Neutral v_In (site 1 of 3) in InTe (space group C2/m) (36-atom host supercell) was studied in DFT-LDA (remark: doubtful), where its total magnetic moment per cell equals 0.000 μB and its largest local spin magnetic moment μ_spin equals 0.000 μB.
Co_Pt in AgCu2Pt (space group R-3m) (with 12.5% cobalt) was studied in GGA-PBEsol (remark: doubtful), where its total magnetic moment per cell equals 1.775 μB.
Within r²SCAN, Co_Ga in wurtzite GaP (space group P63mc) (sublattice concentration 1/18) is found to have a total magnetic moment per cell of 1.999 μB and a largest local spin magnetic moment μ_spin of 1.852 μB.
Within AM05, Bi_Te (site 2 of 3) in ordered ZnS0.25Te0.75 (space group P3m1) (sublattice concentration 1/12) (remark: doubtful: the moment doesn't fit the electron count, so bands are partly filled on this k-mesh) is found to have a total magnetic moment per cell of 0.550 μB and a largest local spin magnetic moment μ_spin of 0.232 μB.
Cl substituting for Br in InSnVBr6 (space group P312) (1 in 18) was studied in r2SCAN+D3(BJ)-ATM, where its total magnetic moment per cell equals 6 μB and its largest local spin magnetic moment μ_spin equals 2.296 μB.
Within r2SCAN+D3(BJ), Sn_Al (next to 1 As and 3 P) in Al2AsIn2P3 (space group P3m1) (sublattice concentration 1/8) (remark: doubtful: the moment doesn't fit the electron count, so bands are partly filled on this k-mesh) is found to have a total magnetic moment per cell of 0.556 μB and a largest local spin magnetic moment μ_spin of 0.096 μB.
Within r2SCAN+D3(BJ), C substituting for N (site 4 of 4) in Ga3AlN4 (space group R3m) (1 in 16) is found to have a total magnetic moment per cell of 0.919 μB and a largest local spin magnetic moment μ_spin of 0.361 μB.
Neutral v_P (site 1 of 2) in ordered InP0.4Sb0.6 (space group Cm) (40-atom host supercell) was studied in r²SCAN (remark: doubtful), where its total magnetic moment per cell equals 0.307 μB and its largest local spin magnetic moment μ_spin equals 0.023 μB.
Within TASK, neutral v_Bi (site 2 of 2) in Bi2CuFeO6 (space group R3) (40-atom host supercell) (remark: not the ground state; doubtful) is found to have a total magnetic moment per cell of 11 μB and a largest local spin magnetic moment μ_spin of 3.420 μB.
Sb substituting for Ge in MnGaGe (space group P4/nmm) (1 in 8) was studied in HSE (remark: doubtful), where its total magnetic moment per cell equals 31.06 μB.
Cd8PS5Te2 (space group P-42m) (far configuration) was studied in r²SCAN (remark: doubtful), where its total magnetic moment per cell equals 0.480 μB and its largest local spin magnetic moment μ_spin equals 0.146 μB.
Neutral H_i in Al2NP (space group Pmn21) (32-atom host supercell) was studied in r2SCAN+rVV10 (remark: doubtful: the moment doesn't fit the electron count, so bands are partly filled on this k-mesh), where its total magnetic moment per cell equals 0.556 μB and its largest local spin magnetic moment μ_spin equals 0.063 μB.
Within r2SCAN+D3(BJ)-ATM, a neutral As interstitial in In2Ga5PAs6 (space group R3m) (42-atom cell) (remark: doubtful) is found to have a total magnetic moment per cell of 0.333 μB and a largest local spin magnetic moment μ_spin of 0.058 μB.
F_O (3-fold site) in MgO8S2Sr (space group R-3) (sublattice concentration 1/24) was studied in GGA-PBEsol (remark: doubtful: the cell isn't fully relaxed), where its total magnetic moment per cell equals 1 μB and its largest local spin magnetic moment μ_spin equals 0.159 μB.
Pt_Li in LiNbO6Sr3 (space group R-3c) (sublattice concentration 1/4) was studied in r²SCAN, where its total magnetic moment per cell equals 0.999 μB and its largest local spin magnetic moment μ_spin equals 0.647 μB.
Within r2SCAN+D4, Ga substituting for C in Sr2CN2ClBr (space group Cm) (12.5% Ga) is found to have a total magnetic moment per cell of 1 μB and a largest local spin magnetic moment μ_spin of 0.444 μB.
Within r²SCAN, Ag substituting for Be in BeHgS2 (space group I-42d) (1 in 8) (remark: doubtful) is found to have a total magnetic moment per cell of 0.341 μB and a largest local spin magnetic moment μ_spin of 0.064 μB.
Within r²SCAN, neutral Zn_Te (site 3 of 3) in MgSeTe3Zn3 (space group R3m) (32-atom host supercell) (remark: doubtful) is found to have a total magnetic moment per cell of 0.223 μB and a largest local spin magnetic moment μ_spin of 0.029 μB.
Neutral v_Hf in Fe2GeHf (space group Fm-3m) (32-atom host supercell) was studied in PBEsol+SOC, where its total magnetic moment per cell equals 19.95 μB, its largest local spin magnetic moment μ_spin equals 2.048 μB and its magnitude of the largest atomic orbital magnetic moment equals 0.060 μB.
Within SOGGA11, neutral Mo_Te in ordered MoSe1.5Te0.5 (space group R3m) (24-atom host supercell) is found to have a total magnetic moment per cell of 2 μB and a largest local spin magnetic moment μ_spin of 1.395 μB.
Bi_Te in HgSe3TeZn3 (space group P3m1) (sublattice concentration 1/4) was studied in AM05 (remark: doubtful: the moment doesn't fit the electron count, so bands are partly filled on this k-mesh), where its total magnetic moment per cell equals 0.664 μB and its largest local spin magnetic moment μ_spin equals 0.127 μB.
Within DFT-LDA, Ba_K in HgKRbTe (space group F-43m) (sublattice concentration 1/8) (remark: doubtful) is found to have a total magnetic moment per cell of 0.000 μB and a largest local spin magnetic moment μ_spin of 0.000 μB.
Within GGA-PBEsol, I_Se in zinc-blende BeSe (with 6.25% iodine) (remark: doubtful) is found to have a total magnetic moment per cell of 0.110 μB and a largest local spin magnetic moment μ_spin of 0.003 μB.
Sb_Ge in Ag2GeMgS4 (space group Pmn21) (sublattice concentration 1/4) was studied in GGA-PBEsol, where its total magnetic moment per cell equals 0.926 μB and its largest local spin magnetic moment μ_spin equals 0.133 μB.